First-principles data

formula & system & theory & remark & minimum Cl–Ir bond distance to the substrate [angstrom] & longest Cl–Ir(surf) bond length [angstrom] & height h above the top non-H atom of the adsorbate-free slab [angstrom] \\
\hline
clean Ir(111) surface & Cl atom (bonded to 3 Ir of the surface) of reacted SnCl4 (split into Cl3Sn (on Ir) and Cl (on Ir)), coverage = 0.98/nm2 & r²SCAN+rVV10 & other products may be lower & 2.49 & 2.50 & 1.9 \\